1. tantalum at the coincidence-lattice interface of rhodium (111) with the (0001) face of β-phase Si$_{3}$N$_{4}$, one solute atom per 1.56 nm², matched at 25:3 surface cells, rotated by 30°, Si3N4 strained by 2% and 2%: r2SCAN (remark: not checked against measurements; an idealized interface, with no sites tried inside the Si3N4; the host has moments that may be an artifact; the fracture surfaces are metastable) free-surface segregation energy of a substitutional solute in rhodium, segregated to the Rh fracture surface (negative if bound) -0.47 eV